Simulation summary

crystal; case; method; remark; result
wurtzite AlN; C-Sc pair (CN–ScAl), charge 0, spin 1/2, about C3v symmetry, nucleus: Al with 3 N at 1.88 to 1.90 Å and 1 C at 1.95 Å, 1.95 Å from the atom with the most spin, mean of 3 alike; r2SCAN on HSE06 geometries; -; "²⁷Al CQ 3.10 MHz; site spin magnetisation (Voronoi-cell integration) 0.004 electrons"
sapphire (Al2O3); Ge-La pair (GeAl–LaAl), charge 0, spin 1/2, about C1 symmetry, nucleus: Al with 6 O at 1.80 to 2.01 Å, 3.03 Å from the atom with the most spin; HSE; this charge is never the stable one; "²⁷Al CQ 5.76 MHz; quadrupole asymmetry parameter 0.61; site spin magnetisation (Voronoi-cell integration) -0.001 electrons; atomic p spin population ρp (PAW sphere) -0.001 electrons"